Simulation summary

crystal & system & functional & remark & net growth per cycle (GPC) of Mo at 100 °C [atoms/nm²] \\
\hline
Mo(CO)6/O2 thermal ALD process for Mo on Mo(110) & doses: 10 Pa for 2 s then 100 Pa for 10 s, with 5 s purges & a mean-field microkinetic model on r2SCAN+rVV10//rev-vdW-DF2 (worse than guessing on published processes) & this model missed its lab check; the model has no sink for the precursor's carbon, so any that stays limits growth; saturation is unsure, as dense layers rebuild the surface; self-limited growth, with solid MoO2 favoured & 2.6 \\